Q: What does optB88-vdW//rev-vdW-DF2 give for cyclo[CH2CH2CH2CH2CH]* + * → cyclo[CH2CH2CH2CHCH]* + H* over Ru(0001) (remark: not checked against measurements)?
A: The reaction energy for separately adsorbed reactants and products is -0.53 eV.

Q: What does r2SCAN+rVV10 give for the reaction [C2H5O]* + Hf(NMe2)4 → NMe2* + [C2H5O]Hf(NMe2)3 (Hf(NMe2)4 = tetrakis(dimethylamido)hafnium) at a full inhibitor layer of ethanol (bound by EtOH → C2H5O* + ½ H2; 5.9 per nm²), less one molecule per cell, on bare Mo(110) (1.54 nm² cell) (remark: not checked against measurements; the reference layer relaxed to a lower form; the separated products may be too high)?
A: The ΔE, separated reactants → separated products is 0.34 eV.